## hydroxyl-covered wurtzite-type ZnO(0001) bearing 5.6 bridge-bonded OH groups per square nanometer, surface O atom (bonded to 2 H and Zn; donating an H bond to O; 0.6 Å above the adsorbate-free surface's top heavy atom) beside intact adsorbed CO, coverage 0.92 per nm²
r2SCAN+rVV10 results
remark: the slab has an unscreened polarization field; a bond of the surface opens
distance from O to its nearest bonded H neighbour: 0.96 angstrom
largest bonded O–H distance: 1.03 angstrom
interatomic distance between bonded O and Zn atoms: 2.07 angstrom
H···O distance as donor D in D–H···O: 1.53 angstrom

## aminated monoclinic HfO₂(001) slab with 3.8 NH₂ and 3.8 OH per nm², both in bridge sites, O atom (bonded to 2 H, and to Hf of the surface; donating an H bond to O) of intact adsorbed H2O, coverage 0.95 per nm²
r2SCAN+rVV10 results
remark: the surface is metastable, as it has a lower form; at best metastable, as a reacted form is lower
distance from O to its nearest bonded H neighbour: 0.96 angstrom
largest bonded O–H distance: 0.99 angstrom
distance from adsorbate O to the bonded surface Hf atom: 2.41 angstrom
H···O distance as donor D in D–H···O: 1.83 angstrom
vertical position with respect to the top non-H surface atom prior to adsorption: 0.8 angstrom